Calculated properties

## tetragonal AgLaOS(103) covered by orthorhombic Cu3Al(001)
r²SCAN+rVV10 with HSE06 band edges results
remark: this method failed a lab check: a barrier's change between two metals on one substrate
electron barrier: 0.690 eV
hole barrier: 1.70 eV

## orthorhombic bismuth tantalate (010) covered by cubic gold(111)
r²SCAN+rVV10 with HSE06 band edges results
remark: this method failed a lab check: a barrier's change between two metals on one substrate
electron barrier: 2.63 eV
hole barrier: 1.58 eV

## monoclinic tricalcium tungstate (001) covered by trigonal dititanium oxide (01-11)
r²SCAN+rVV10 with HSE06 band edges results
remark: this method failed a lab check: a barrier's change between two metals on one substrate
electron barrier: 0.637 eV
hole barrier: 3.98 eV

## AgMg(110) on a zirconia(101) (tetragonal zirconia structure) substrate
r²SCAN+rVV10 with HSE06 band edges results
electron barrier: 1.10 eV